{"compound": "SiH₂Cl adsorbed on Ni/Si-terminated NiSi(111) precovered with 1.9 ethylcyclopentadienyl groups per square nanometre", "system": "1.54 nm² of surface per periodic cell", "method": "rev-vdW-DF2", "q_Bader(ads) [e]": -0.21, "change in work function due to adsorption [eV]": 0.25, "highest harmonic vibrational frequency of the adsorbate [cm-1]": 2126}
{"compound": "tetragonal germanium(IV) oxide", "system": "substitutional Sb on the Ge site next to substitutional Si on the Ge site, charge +1, atom: Si with 6 O at 1.76 to 1.85 Å, part of the defect", "method": "r2SCAN", "ground-state partial charge on silicon from Bader analysis [e]": 3.25}
{"compound": "amorphous phase of In-Ga-Zn-O with 2:3:1 cation stoichiometry", "system": "O atom (bonded to 1 In, 1 Ga and 1 Zn; 3.55 Å from the defect) at interstitial H (charge -1; as H on metal; nearest metals Zn at 1.7 Å, Zn at 2.0 Å, In at 2.4 Å, In at 2.8 Å and Ga at 3.6 Å)", "method": "r2SCAN", "remark": "not checked against measurements; a learned potential made the glass; usually not the lowest form at this charge; includes a lasting rearrangement of the glass; without the cell's charged background, about 0.2 eV higher per unit of positive charge; with the core hole its sign may differ", "initial-state contribution to the O 1s binding energy shift from the average over O atoms in the defect-free film [eV]": -0.88, "ΔE_B(O 1s, initial state) with respect to the same site in the defect-free cell [eV]": -0.08}
{"compound": "gaseous PHBr2", "system": "name: dibromophosphine", "method": "G0W0@ωB97X-D3(BJ)//ωB97X-D3(BJ)", "remark": "not checked against measurements", "ionisation energy of occupied level 8, counted from the highest, degenerate levels grouped [eV]": 24.5, "ionisation energy of occupied level 9, counted from the highest, degenerate levels grouped [eV]": 25.6}
{"compound": "surface-hydroxylated anatase TiO₂(001) (4.7 OH_t/nm²)", "system": "C atom (bonded to 2 N, and to Ti of the surface) of intact adsorbed 1,3-dimethylimidazol-2-ylidene, adsorbed at an areal density of 0.78/nm²", "method": "r2SCAN ΔSCF on r2SCAN+rVV10 geometries", "remark": "the real surface's full reconstruction is left out; at best metastable, as a reacted form is lower", "binding energy E_b of the carbon 1s level with respect to the vacuum level of the surface without adsorbates (calibrated to one measured line) [eV]": 291.03}
{"compound": "gaseous trichloro(methyl)silane (SiMeCl3)", "system": "Cl atom (bonded to Si; one of 3 alike), isolated gas-phase molecule", "method": "all-electron r2SCAN ΔSCF on r2SCAN+rVV10 geometries", "chemical shift ΔE_b of the chlorine 2p3/2 binding energy relative to chlorine bonded to hydrogen in HCl vapour [eV]": -1.09}
{"compound": "O-site Cl dopant in amorphous InGaZnO (In/Ga/Zn = 3/1/1)", "system": "site: O, original bond lengths: O–Zn 2.00 and 2.06 Å, O–In 2.12 and 2.21 Å", "method": "HSE06", "remark": "a learned potential made the glass; not checked against measurements; one site in one model", "Fermi level, counted upwards from the conduction band minimum, at which the ion takes two electrons and parts into a neutral O vacancy and a distant ion (charge +1) [eV]": 0.82}
{"compound": "amorphous ternary oxide containing indium and gallium in a mole ratio of 1 to 5", "system": "Ga atom (bonded to 4 O; 3.61 Å from the defect) at an O vacancy holding two H (charge +2; as one H on metal and a hydroxyl; the missing O was bonded to 1 In and 2 Ga; nearest metals Ga at 1.8 Å, Ga at 1.9 Å, In at 2.5 Å, Ga at 3.2 Å and Ga at 3.6 Å)", "method": "LAK on r2SCAN geometries", "remark": "such values missed their lab check; a learned potential made the glass", "⁷¹Ga quadrupolar coupling constant C_Q [MHz]": 24.8}
{"compound": "HfN(100) slab, initially bare, with F surface coverage of 9.8 atoms per square nanometre", "system": "reaction HF(g) → F(surface) + 1/2 H2(g), simulation cell with a 0.81 nm² cross-section parallel to the surface", "method": "RPBE//r2SCAN+rVV10", "remark": "not checked against measurements; a rebuilt layer, which a real surface needn't reach; r2SCAN+rVV10's magnetism here may be an artefact", "mean reaction energy between zero coverage and this coverage [eV]": -1.99}
{"compound": "amorphous ternary oxide containing indium and zinc in a mole ratio of 1 to 3", "system": "O atom (bonded to 2 In and 2 Zn; 2.71 Å from the defect) at an O vacancy with one H 3.5 Å away (charge -1; as H on metal; the missing O was bonded to 1 In and 3 Zn; the metals nearest to the vacant site are Zn at 1.5 Å, Zn at 2.0 Å, Zn at 2.1 Å, In at 2.1 Å and In at 3.5 Å)", "method": "r2SCAN", "remark": "not checked against measurements; a learned potential made the glass; it may ionize in a larger cell; metals trap two of the electrons, and in HSE06 such forms are almost never as stable as charge +1; without the cell's charged background, about 0.2 eV higher per unit of positive charge; with the core hole its sign may differ", "initial-state contribution to the O 1s binding energy shift from the average over O atoms in the defect-free film [eV]": 0.39, "ΔE_B(O 1s, initial state) with respect to the same site in the defect-free cell [eV]": 0.12}
{"compound": "AlH₂I(ads) on NiAl(100) with Al termination", "method": "rev-vdW-DF2", "ΔE_ZPE upon adsorption [eV]": 0.05, "q_Bader(ads) [e]": -1.48, "adsorption-induced work function shift Δφ for a surface area of 1.0 nm² per adsorbate [eV]": 0.03, "highest harmonic vibrational frequency of the adsorbate [cm-1]": 1420}
{"compound": "Ni dopant at the coincidence-matched Ru(0001)–Ti(0001) heterointerface", "system": "Γ = 1/1.01 atoms/nm², 16:13 interface supercell, twisted by 13.9°, Ti lattice strained 2.2% and 2.2%", "method": "RPBE", "remark": "not checked against measurements; an idealized interface, with no sites tried inside the Ti", "ΔE_seg for the most stable segregation site, bulk Ru substitutional reference (negative = attractive) [eV]": -0.55}
{"compound": "one extra Rh atom in a BPSG network with three B and two P to every 14 Si", "system": "Fermi level at the middle of the band gap", "method": "HSE06 on r2SCAN geometries", "remark": "not checked against measurements; the glass is a bond-switching model", "thermodynamically stable charge state [e]": 1}
{"compound": "the fourth transition state in the aqueous cleavage of the Si-O bond of Si(OH)F2-OSiH3 (a cluster model of SiO2) by water", "system": "1 further explicit water, in pure water, associative path; at this point: Si-O breaks", "method": "B3LYP-D4/C-PCM", "Si(central)–O(leaving) bond length [Å]": 2.296, "imaginary-mode frequency ν_i (magnitude) [cm-1]": 101}
{"compound": "trimolybdenum silicide (Mo₃Si)", "space_group": "No. 223", "system": "substitutional Na on the Mo site, chemical potentials bounded by the elemental phases or spontaneous vacancy formation, competing compounds not considered", "method": "optB86b-vdW on r2SCAN geometries", "remark": "not checked against measurements", "defect formation energy of dissolved Na, Mo-rich chemical potentials, bulk Na reference [eV]": 3.28, "defect formation energy of dissolved Na, Si-rich chemical potentials, bulk Na reference [eV]": 2.88}
{"compound": "hexagonal lanthanum sesquioxide", "space_group": "No. 164", "system": "substitutional F on the O site next to substitutional Sr on the La site, energetically preferred configuration in each charge state", "method": "HSE06", "remark": "not checked against measurements", "defect relaxation volume for q = 0 [Å3]": 3.8, "formation energy sensitivity to equibiaxial tensile strain in the (001) plane for the defect with charge 0, ∂E_form/∂ε [meV/%]": -70, "minimum ∂E_form/∂ε over orientations, uniaxial tension along [100] with lateral relaxation, charge state 0 [meV/%]": -21, "strain derivative of the defect formation energy for uniaxial stress along [100] (tensile strain positive), charge state 0, maximum over defect orientations [meV/%]": -7}
{"compound": "orthorhombic (Pca2_1) Hf₀.₅Zr₀.₅O₂(001) ferroelectric capacitor with Mo(110) electrodes at zero bias", "system": "8 cation planes thick, ordered alloy, bcc Mo strained to fit the film, abrupt single-domain model, polarization counted from cubic fluorite, with V in place of all the outermost cations and 1/2 O added for each outermost cation at its top interface", "method": "r2SCAN+rVV10", "remark": "not checked against measurements", "energy difference between polarization states (up minus down) [J/m²]": -0.82, "voltage on the top electrode that equalizes the depths of the two ferroelectric wells, to first order [V]": 0.76}
{"compound": "bare GaP(110) slab", "system": "etch step *PH2 + *PH → *P + PH3(g) (PH3 forming from PH2 and a neighbouring PH; once the site has reacted with 3 HBr), computational cell spanning 1.25 nm² in the surface plane", "method": "r2SCAN+rVV10", "remark": "not checked against measurements; a better way to the gas may need less; the product's form varies between like surfaces", "desorption energy E_des of the volatile product [eV]": 1.01}
{"compound": "the reaction HCOOH* → HCO* + OH* on Mo(110) precovered with 10.7 CO per nm²", "system": "1.12 nm² cell", "method": "rev-vdW-DF2", "remark": "this method missed its lab check on clean surfaces' barriers; the barrier may be too high, as the path starts above the reactants' lowest state", "activation barrier relative to the adsorbed reactant [eV]": 0.79, "activation energy of the reverse reaction from the separately adsorbed products [eV]": 1.78, "coverage-induced shift of the transition-state energy from its clean-surface value, both relative to the gas phase [eV]": 1.51}
{"compound": "C on Si's site near the interface of nitrided SiO2 on 4H-SiC(11-20)", "system": "3.7 Å into the 4H-SiC from interface 1, at a site bonded to 4 C", "method": "HISS", "remark": "one site in one model; the same calculation in HSE06 missed its lab check", "Fermi level above the 4H-SiC VBM at which charge states +1 and 0 have equal formation energy [eV]": 0.47, "Fermi level above the 4H-SiC VBM at which charge states 0 and -1 have equal formation energy [eV]": 3.45}
{"compound": "thermal Ir ALD on Ir(211) (Ir(COD)Cp/purge/O₂/purge/H₂/purge)", "system": "doses: 10 Pa for 2 s then 100 Pa for 10 s then 100 Pa for 10 s, with 5 s purges, cod: 1,5-cyclooctadiene", "method": "a mean-field microkinetic model on optB88-vdW//rev-vdW-DF2 (worse than guessing on published processes)", "remark": "this model missed its lab check; every site acts as a step edge in the model; the precursor already loosens a ligand as it lands; the model has no sink for the precursor's carbon, so any that stays limits growth; no growth of Ir, with solid C favoured; that may be false, as this functional puts deposition too far uphill", "net Ir atom uptake per ALD cycle at 100 °C [atoms/nm²]": 0.00}
{"compound": "alpha-aluminum(III) oxide", "space_group": "No. 167", "system": "substitutional Ca on the Al site next to substitutional Si on the Al site, charge +1, spin 1/2, about C1 symmetry, nucleus: O with 4 Al at 1.87 to 2.18 Å and 1 O at 2.12 Å, with the most spin", "method": "r2SCAN on HSE06 geometries", "remark": "in a test radical the isotropic part was over 25% off the all-electron value", "Fermi contact hyperfine coupling a_iso of ¹⁷O [MHz]": -79.6, "anisotropic part b of the ¹⁷O hyperfine interaction (A∥ = a_iso + 2b) [MHz]": -74.8}
{"compound": "a free-standing (0001) film of 6 cation layers cut from hexagonal (P-3m1) La2O3", "system": "indexed on a 3.9 × 3.9 × 6.1 Å cell, 2×2 cell, bare, doped with 1 Sc for La per 53 Å² cell, dopants in the second cation layer", "method": "r2SCAN+rVV10", "remark": "not checked against measurements", "site-averaged scandium effective coordination number": 4.9, "average Sc–ligand distance in the first coordination shell [Å]": 2.111, "avg. Sc partial charge (Bader) [e]": 2.05, "avg. bond-vector change (far from dopants) [Å]": 0.05}
{"compound": "GaP:Sn (F-43m, N_Sn = 7.7×10²⁰ cm⁻³, 3.12% of Ga sites)", "system": "neutral dopants in a periodic supercell, undoped r2SCAN lattice parameters, without SOC", "method": "TASK on r2SCAN geometries", "remark": "not checked against measurements", "doped-to-undoped band velocity ratio at the Fermi surface, corrected for supercell band folding": 0.89, "band-unfolding weight on the Fermi surface [%]": 70, "site-projected band weight on Sn (Fermi surface) [%]": 12, "Fermi-surface band character from the original atom on the dopant site, before substitution [%]": 1.9}